DFT results

PBEsol on HSE06 geometries gives a Si vacancy with added 2 H (charge 0; 3.4 Å into the Si from the interface; nearest its centre are H at 1.0 Å, H at 1.1 Å and Si at 2.4 Å) in a stack of Si(001)–SiO2 interface model 3 (remark: atoms' shifts narrowly missed their lab check; one small model of the interface) a defect-induced initial-state Si 2p binding-energy shift for one atom 3.6 Å from the defect center (higher-valued of 2 site types at that distance) of 0.36 eV, a defect-induced Si 2p BE shift in the initial-state approximation (one atom, 3.7 Å from the defect center) of -0.09 eV, an initial-state Si 2p BE shift due to the defect for the atom with the lower of 2 distinct values 3.8 Å from its center of -0.16 eV, a defect-induced initial-state Si 2p binding-energy shift for one atom 3.8 Å from the defect center (higher-valued of 2 site types at that distance) of -0.01 eV, a defect-induced O 1s BE shift in the initial-state approximation (one atom, 3.8 Å from the defect center) of -0.01 eV and a defect-induced Si 2p BE shift in the initial-state approximation (one atom, 4.0 Å from the defect center) of -0.09 eV.